Calculated properties

Q: What does r2SCAN give for silicon dangling bond with two Si neighbors and one O neighbor, near the interface between Si(001) and SiO2 (1.2 Å into the Si from interface 1, total charge 0, reaction: Si• + HF → Si-F + H) (remark: one path at one site in one model; the released atom ends up bonded, not free; more than one step, with one saddle converged; not checked against measurements)?
A: The energy at the top of the minimum-energy path relative to the unreacted neutral dangling bond and isolated HF is 0.52 eV.